CuRb4Si2O7 (P-1), N incorporated on the O sublattice (site 3 of 4), substitution level 1/14 by SevenNet-0+D3(BJ) (machine-learned potential) -> substitution energy E_sub 5.3 eV
Ga4In6As3P3Sb4 (C222) by PET-OMat-S (machine-learned potential) -> polycrystalline longitudinal elastic wave velocity vl 4.067 km/s, transverse wave speed cT in a polycrystalline solid 2.303 km/s, elastic Debye temperature θD 248.7 K
NiCo3O8 (R-3m) by HSE -> density of states within about 0.4 eV of the Fermi energy 0.000 states/eV per atom, maximum local spin moment 1.067 μ_B
RhIrY2 (Fm-3m), Pt incorporated on the Ir sublattice, substitution level 1/8 by r²SCAN -> substitution energy E_sub -0.8 eV
Nb2Sn (I4/mmm), (001) surface, 18.1 Å film by r²SCAN -> density of states within about 0.2 eV of the Fermi energy 0.801 states/eV per atom
AgPt3La2Ge4 (C222), Zn incorporated on the Ge sublattice (site 3 of 3), substitution level 1/12 by HSE -> density of states within about 0.4 eV of the Fermi energy 0.365 states/eV per atom
TlAuBr4 (C2/m), 2D form, 1 monolayer by r2SCAN+rVV10 -> cleavage energy Ecl 0.2 J m-2
Zr3IrCoNiAl3 (P3), neutral Ir-on-Zr antisite, 27-atom cell by r2SCAN+SOC -> density of states within about 0.4 eV of the Fermi energy 0.549 states/eV per atom
ZnSbI (P2_1/m) by LDA (VWN) -> calculated E_gap 0.3 eV
Mg3ZrCu4 (R-3m), Ti substituting for Zr, 1 in 4 by GGA-PBEsol -> density of states within about 0.4 eV of the Fermi energy 0.458 states/eV per atom
AgPtY (Cmcm), (010) surface plane, film thickness 4.8 Å by BEEF-vdW -> density of states within about 0.2 eV of the Fermi energy 0.501 states/eV per atom
Cd3S2Te (P3m1), (11-20) surface, 4.3 Å film by vdW-DF-cx -> E_vac − E_CBM 3.5 eV
Fe2Co2Al (R-3m) by MACE-MPA-0 (machine-learned potential) -> bulk elastic modulus 205 GPa
BiIn4Te3 (I4/mmm), neutral In vacancy defect (next to 1 Bi and 5 Te), periodic cell with 32 atoms by r2SCAN+SOC -> density of states within about 0.4 eV of the Fermi energy 0.332 states/eV per atom
MoTa8 (I4/mmm), (110) surface plane, film thickness 13.9 Å by GGA-PBEsol -> workfunction 4.8 eV
ZnSb2 (P43212), Al substituting for Zn, 1 in 8 by r²SCAN -> lattice constant a 5.976 Å, cell length c 21.13 Å, mean dopant-site bond length (CN = 4) 2.684 Å, relative variation of the volume per atom 0.880 %